Calculated properties

optB88-vdW run on VMo3, (010) surface slab, slab thickness ca. 9 Å, Miller indices {110} referred to the underlying cubic lattice finished: work function = 4.40 eV
LAK run on LaY3HfZr3O14 (space group R-3m, No. 166) (remark: doubtful: it includes the strain energy of another functional's geometry) finished: energy of formation = -3.90 eV per atom
DFT-PBEsol run on HfMn4P2 (001) (space group P4_2/mnm, No. 136), 9.0 Å thick finished: mean distance to the nearest neighbour = 2.254 Å, distance between the film's outermost nuclei = 7.446 Å, shortest distance between two atoms = 2.062 Å
r2SCAN+D3(BJ)-ATM run on copper selenophosphate (space group I-42m, No. 121), point defect As_P, substituted fraction x = 1/4 finished: substitution energy = 0.17 eV
DFT (r2SCAN) run on InGaAsSb (010) (space group Cm, No. 8), 4.3 Å thick finished: surface energy = 0.41 J/m²
hybrid DFT (HSE06) run on ScMnGe (space group P4/nmm), (100) surface, 9.5 Å film finished: density of states within about 0.2 eV of the Fermi level = 0.391 states/eV per atom, spin polarisation near the Fermi level = -9.49 %, largest spin moment on one atom = 3.789 μB
PBEsol+DMFT run on Fe2TlS2 (space group I4/mmm), (100) surface, 5.4 Å film finished: largest lasting moment of a d shell in the paramagnet = 1.582 μB, largest instantaneous moment of a d shell = 2.234 μB, mass enhancement of the quasiparticles = 3.106
DFT (r2SCAN) run on GaAlSb2 (space group I-42d), As substituting for Sb, 1 in 16 finished: lattice constant a = 6.133 Å, lattice constant c = 12.22 Å, mean distance from the doped site to its 4 nearest neighbours = 2.516 Å, change in volume per atom = -1.474 %
MS1 run on Hf2MoPd (space group P4/mmm, No. 123) (remark: doubtful: it includes the strain energy of another functional's geometry) finished: energy of formation = -0.50 eV per atom
r2SCAN+SOC run on HfPd2Au (110) (space group P4/mmm, No. 123), 12.1 Å thick (remark: doubtful: it includes the strain energy of another functional's geometry) finished: surface energy = 1.40 J/m²
hybrid DFT (HSE06) run on YCu4 (001) (space group I4/mmm, No. 139), 6.7 Å thick finished: calculated band gap = 0.00 eV
DFT (r2SCAN) run on magnesium boronitride (space group P6_3/mmc, No. 194), point defect Pd_B, substituted fraction x = 1/8 finished: net spin moment of the cell = 1 μB, largest spin moment on one atom = 0.583 μB
vdW-DF2 run on La2Sn5 (space group P2/m, No. 10), point defect Ba_La (12-fold site), substituted fraction x = 1/8 (remark: doubtful: it includes the strain energy of another functional's geometry) finished: substitution energy = 0.58 eV
mBEEF run on MgPd2As (100) (space group Cmcm, No. 63), 8.3 Å thick (remark: doubtful: it includes the strain energy of another functional's geometry) finished: surface energy = 0.95 J/m²
DFT-PBEsol run on CaMnFeGe2 (space group I-4m2), (100) surface, 7.7 Å film finished: net moment = 0.76 μB per atom
DFT (r2SCAN) run on AgCrTe2 (space group R-3m, No. 166) finished: energy of formation = -0.26 eV per atom
HISS run on HfZr2Ti5N8 (space group R3m, No. 160) finished: density of states within about 0.4 eV of the Fermi level = 0.302 states/eV per atom
DFT (r2SCAN) run on CeCu2Si2 (space group I4/mmm, No. 139) finished: lattice constant a = 4.066 Å, lattice constant c = 9.748 Å [observed: a = 4.103, c = 9.926 Å (ThCr2Si2 type, polycrystal, cast sample, <200 ppm Fe, X-ray Guinier powder)]
SevenNet-0+D3(BJ) (machine-learned potential) run on Cs2RuCl2Br4 (space group I4/mmm, No. 139), point defect Cl_Br^{0}, 36-atom supercell, referenced to the pure elements (remark: doubtful: it relaxed to a cell whose proportions differ from the given one's by over 8%) finished: defect formation energy = -0.28 eV
BEEF-vdW run on WAlO4 (space group P21/c), (010) surface, 9.0 Å film finished: density of states within about 0.2 eV of the Fermi level = 0.426 states/eV per atom
MACE-MPA-0 (machine-learned potential) run on HfZr3O (space group Pm-3m) finished: longitudinal speed of sound in a polycrystal = 4.851 km/s, transverse speed of sound in a polycrystal = 2.521 km/s, elastic Debye temperature = 316.0 K
OFR2 run on Nb3Se5 (space group P1), neutral Se vacancy (site 7 of 10), 48-atom cell finished: calculated gap between filled and empty levels = 0.000 eV
r2SCAN+D3(BJ)-ATM run on LaPdGe2Si (space group I4mm, No. 107) finished: density of states within about 0.2 eV of the Fermi level = 0.243 states/eV per atom
DFT (r2SCAN) run on TiCo6Si6 (space group P6/mmm) finished: density of states within about 0.4 eV of the Fermi level = 0.510 states/eV per atom, spin polarisation near the Fermi level = -2.94 %, largest spin moment on one atom = 0.585 μB
DFT-PBEsol run on M-type gadolinium orthotantalate, point defect Hf_Gd, substituted fraction x = 1/4 (remark: doubtful) finished: substitution energy = 2.03 eV
hybrid DFT (HSE06) run on U4Te3O4 (space group I4/mmm, No. 139) (remark: doubtful) finished: density of states within about 0.4 eV of the Fermi level = 0.055 states/eV per atom, spin polarisation near the Fermi level = 99.05 %
DFT-PBEsol run on Mn2ZrWO8 (space group Cmmm), (010) surface, 10.5 Å film (remark: not the ground state) finished: largest spin moment on one atom = 3.326 μB
LDA+U+SOC run on plutonium(III) chloride (0001) (space group P6_3/m, No. 176), 10.4 Å thick finished: largest spin moment on one atom = 4.616 μB, largest orbital moment on one atom, in size = 4.189 μB
DFT (r2SCAN) run on RbWCl6 (11-20) (space group R-3m, No. 166), 9.5 Å thick finished: mean distance to the nearest neighbour = 2.461 Å, distance between the film's outermost nuclei = 8.150 Å, shortest distance between two atoms = 2.311 Å
MS-B86bl run on Y3AgZn2 (101) (space group P4/mmm, No. 123), 13.4 Å thick finished: work function = 3.23 eV
DFT (r2SCAN) run on CoRhNi2Cu3 (space group P2_1/m, No. 11) finished: volume = 11.6 Å³ per atom
GAM run on Y3Te2Se (100) (space group I4/mmm, No. 139), 8.4 Å thick finished: calculated band gap = 0.00 eV